According to r2SCAN, a Zn atom (bonded to 4 O; 3.51 Å from the defect) at interstitial H (charge +1; as a hydroxyl; nearest metals Ga at 2.4 Å, Ga at 2.5 Å, Zn at 2.8 Å, In at 3.4 Å and Zn at 3.5 Å) in non-crystalline In–Ga–Zn oxide with [In]:[Ga]:[Zn] = 1:3:6 (remark: not checked against measurements; a learned potential made the glass; without the cell's charged background, about 0.2 eV higher per unit of positive charge; with the core hole its sign may differ) has a Zn 1s XPS binding energy shift (initial-state approximation) referenced to the mean of all Zn sites in the defect-free film of -0.19 eV and an initial-state contribution to the Zn 1s binding energy shift, referenced to the same atom with no defect present of 0.08 eV.